monoclinic Y4CTe [C2/c, monoclinic] was studied in r2SCAN meta-GGA, where its net magnetization equals 0.04 μB per atom.
Within r2SCAN+U, rhombohedral AcMo3B4O12 [R32, rhombohedral] is found to have a net magnetization of 0.00 μB per atom.